Calculated properties

HSE06 run on AuCuSi2Sr (I-4m2, #119), (100) face, 6.4 Å thick film (remark: doubtful: it includes the strain energy of another functional's geometry) finished: surface formation energy = 1.04 J m⁻²